Calculated properties

formula & system & functional & remark & Zn 1s BE shift (initial state only) vs. mean Zn BE of the defect-free film [eV] & change in the atom's initial-state Zn 1s binding energy on introducing the defect [eV] \\
\hline
low-density amorphous InGaZnO4 (4.75 g/cm³) & Zn atom (bonded to 3 O; to 4 O without the defect; 2.49 Å from the defect) at an O vacancy holding one H (charge +1; as H on metal; the missing O was bonded to 2 In and 1 Zn; nearest metals In at 2.1 Å, Zn at 2.5 Å, In at 2.6 Å, Zn at 2.9 Å and Zn at 3.7 Å) & DFT (r2SCAN) & not checked against measurements; a learned potential made the glass; without the cell's charged background, about 0.2 eV higher per unit of positive charge; with the core hole its sign may differ & 0.81 & 0.70 \\